Simulation summary

Ti2Co (P-3m1, No. 164); PBE; formation enthalpy: -0.04 eV/atom
tetragonal BaTiO3 (P4mm); LDA; mean electronic dielectric constant ε∞: 6.196; long-wavelength index of refraction (isotropic average): 2.489; birefringence (ne − no): -0.161; vs lab value: electronic permittivity 5.8 (square of refractive index), refractive index 2.4 (average), size of the birefringence 0.07 (single crystal)
antifluorite Na2O, +1.6% biaxial strain in the (110) plane; PBEsol; static relative permittivity: 7.7; vs lab value: unstrained Na2O (Fm-3m): static permittivity 15 (at 450 MHz)
CuCs3O (P63/mmc, No. 194), +0.5% uniaxial strain along [1-100]; PBEsol (remark: doubtful); σ (uniaxial, tension positive): 0.062 GPa
omega-phase Ti; RPBE; density of electronic states g(E) within roughly 0.2 eV on either side of the Fermi level: 0.967 states/eV per atom; average Fermi velocity: 2.139 10⁵ m/s
Bi2Ag3PS6 (P-3m1, No. 164); PBE; atomic volume: 20.9 A^3/atom
AlGa4InSb6 (P3m1, No. 156); PBEsol; calculated band gap: 0.00 eV
BiCaLa (I4/mmm, No. 139); PBEsol; atomic volume: 32.0 A^3/atom
15R-ZnS; PBEsol; reciprocal of the direction-averaged inverse hole effective mass: 0.388 m_0; vs lab value: ZnS (phase not stated): hole mass 0.58 m_e (300 K, zincblende and wurtzite not distinguished)
WSiC2 (P3m1, No. 156), -1.2% biaxial strain in the (0001) plane; PBEsol; atomic volume: 11.3 A^3/atom
FeSi-type RuSi, -1.5% uniaxial strain along [111]; PBE; lowest optical-branch frequency at the BZ center (negative for an imaginary mode): 159.7 cm-1
Sc3C2F (P-3m1, No. 164), P-3m1 order with 17% unlike pairs; r2SCAN+rVV10 (remark: doubtful: it includes the strain energy of another functional's geometry); E_rel (reference: P-3m1 ordering, 33% unlike pairs): 343.0 meV atom⁻¹
Pt2Fe5Ru (Cmmm, No. 65); LDA; calculated band gap: 0.00 eV
Ni2AuAg (Pmm2), -3% uniaxial strain along [100]; MACE-MPA-0 (machine-learned potential); total energy per atom referenced to zero strain: 6.517 meV atom⁻¹; σ (uniaxial, tension positive): -5.165 GPa
Al2Ga4InYN8 (Pm, No. 6), -2.4% uniaxial strain along [100]; LDA; electron effective mass m*: 0.21 m_0
Al2PAs (Cm); PBE; cell parameter a: 6.883 Å; length of lattice vector b: 11.93 Å; unit cell dimension c: 6.882 Å; D_calc: 2.989 g/cm3; mean NN distance: 2.411 Å; angle β between the conventional lattice vectors a and c: 109.4 deg
InSe, free-standing 2D crystal; RPBE; calculated band gap: 1.62 eV
CdGeAs2 (P3m1, No. 156), at 2 GPa; LDA; density of electronic states g(E) within roughly 0.2 eV on either side of the Fermi level: 0.379 states/eV per atom; average Fermi velocity: 4.076 10⁵ m/s
Zn3MgO4 (Amm2, No. 38), +1.5% uniaxial strain along [001]; rigid-ion Morse (force field); atomic volume: 12.3 A^3/atom
hcp Ag (P63/mmc); PBEsol (remark: without LO-TO splitting); ω_max(Γ): 178 cm-1
RhLaGe3 (I4mm, No. 107); WC; formation enthalpy: -0.82 eV/atom
Mn2Rb6O5 (C2/m, No. 12); PBE+U; formation enthalpy: -1.47 eV/atom
Cd3ZnTe4 (P-43m, No. 215); Stillinger-Weber (force field); Hill shear modulus: 20.49 GPa; Hill-averaged Young's modulus: 53.45 GPa; single-crystal elastic constant C11: 66.86 GPa; single-crystal elastic constant C12: 34.76 GPa; single-crystal elastic constant C44: 24.13 GPa; ν (Hill average): 0.304
RhAl3 (R-3m); PET-OMat-S (machine-learned potential); atomic volume: 15.4 A^3/atom
MnHgS2 (P3m1, No. 156); PBE (remark: not the ground state); Hill shear modulus: 15.43 GPa; Hill-averaged Young's modulus: 42.32 GPa; single-crystal elastic constant C11: 75.59 GPa; single-crystal elastic constant C12: 46.63 GPa; single-crystal elastic constant C13: 39.45 GPa; single-crystal elastic constant C33: 89.87 GPa
MoWS4 (P-6m2, No. 187), +3% biaxial strain in the (0001) plane, other dimensions held; PBE+D3(BJ) (remark: doubtful); static relative permittivity: 12.5
Mn2P2S3Se3 (R3, No. 146); SCAN (remark: doubtful: it includes the strain energy of another functional's geometry); formation enthalpy: -0.57 eV/atom
InPtEu (Pnma, No. 62); PBE+U; atomic volume: 24.5 A^3/atom
PdCo2Fe2 (I4mm, No. 107), +1.5% biaxial strain in the (100) plane; LDA; magnetic moment: 1.74 μ_B/atom
PdZrTe2S2 (P2/m, No. 10), on the lattice of PtPdTe2S2; AM05; calculated band gap: 0.00 eV
Mo4S7Se (Cm), +1% uniaxial strain along [010]; HSE06@PBE; calculated band gap: 1.32 eV
CoTe (P63/mmc, No. 194), on the lattice of CrTe; WC; magnetic moment: 0.80 μ_B/atom